## Eu7Cl2F12 in P-6
r²SCAN results
largest phonon frequency in the Brillouin zone: 379 cm⁻¹
highest LO phonon frequency at Γ: 379 cm⁻¹
phonon band center: 192 cm⁻¹
Debye temperature θD from the average phonon frequency: 368 K
largest phonon band gap: 0 cm⁻¹
vibrational energy at 0 K: 35.6 meV per atom

## GaMo4Se8 in #216
r²SCAN results
remark: has imaginary modes; may be too low, without LO-TO splitting
largest phonon frequency in the Brillouin zone: 344 cm⁻¹

## KNa2P3O9 in P-1
r²SCAN results
largest phonon frequency in the Brillouin zone: 1355 cm⁻¹
highest LO phonon frequency at Γ: 1351 cm⁻¹
phonon band center: 467 cm⁻¹
Debye temperature θD from the average phonon frequency: 895 K
largest phonon band gap: 115 cm⁻¹
vibrational energy at 0 K: 86.8 meV per atom

## Cu3VTe3S in #160
r²SCAN results
largest phonon frequency in the Brillouin zone: 429 cm⁻¹
highest LO phonon frequency at Γ: 425 cm⁻¹
phonon band center: 167 cm⁻¹
Debye temperature θD from the average phonon frequency: 321 K
largest phonon band gap: 102 cm⁻¹
vibrational energy at 0 K: 31.1 meV per atom

## Ba2YInS5 in #36
r2SCAN+rVV10 results
largest phonon frequency in the Brillouin zone: 359 cm⁻¹
highest LO phonon frequency at Γ: 359 cm⁻¹
phonon band center: 172 cm⁻¹
Debye temperature θD from the average phonon frequency: 329 K
largest phonon band gap: 7 cm⁻¹
vibrational energy at 0 K: 31.9 meV per atom

## Tl3BO3 (thallium(I) orthoborate) in #176
r²SCAN results
largest phonon frequency in the Brillouin zone: 1233 cm⁻¹
highest LO phonon frequency at Γ: 1233 cm⁻¹
phonon band center: 322 cm⁻¹
Debye temperature θD from the average phonon frequency: 618 K
largest phonon band gap: 287 cm⁻¹
vibrational energy at 0 K: 59.9 meV per atom

## CoP3 in Im-3
r²SCAN results
remark: may be too low, without LO-TO splitting
largest phonon frequency in the Brillouin zone: 487 cm⁻¹

## Ca2MoF8 in #12
r2SCAN+U results
largest phonon frequency in the Brillouin zone: 627 cm⁻¹
highest LO phonon frequency at Γ: 627 cm⁻¹
phonon band center: 286 cm⁻¹
Debye temperature θD from the average phonon frequency: 550 K
largest phonon band gap: 0 cm⁻¹
vibrational energy at 0 K: 53.3 meV per atom

## CrNbS5 in #11
r2SCAN+rVV10 results
largest phonon frequency in the Brillouin zone: 526 cm⁻¹
phonon band center: 252 cm⁻¹
Debye temperature θD from the average phonon frequency: 484 K
largest phonon band gap: 122 cm⁻¹
vibrational energy at 0 K: 46.9 meV per atom
gravimetric heat capacity at constant volume (298 K): 0.499 kJ/(kg K)

## CoAuF6 in #2
r2SCAN+U+rVV10 results
largest phonon frequency in the Brillouin zone: 730 cm⁻¹
highest LO phonon frequency at Γ: 730 cm⁻¹
phonon band center: 290 cm⁻¹
Debye temperature θD from the average phonon frequency: 556 K
largest phonon band gap: 138 cm⁻¹
vibrational energy at 0 K: 53.9 meV per atom

## La6SbO12 in #148
r²SCAN results
remark: may be too low, without LO-TO splitting
largest phonon frequency in the Brillouin zone: 607 cm⁻¹

## CePdBi in #216
r2SCAN+rVV10 results
largest phonon frequency in the Brillouin zone: 143 cm⁻¹
highest LO phonon frequency at Γ: 139 cm⁻¹
phonon band center: 100 cm⁻¹
Debye temperature θD from the average phonon frequency: 191 K
largest phonon band gap: 15 cm⁻¹
vibrational energy at 0 K: 18.5 meV per atom